DFT results

According to MACE-MPA-0 (machine-learned potential), Al2SbBi (P-4m2, No. 115) has an atomic volume of 31.4 A^3/atom.
According to PBE, Pd2SiGe (P21/c) (2 + 2 superlattice) has an atomic volume of 15.8 A^3/atom.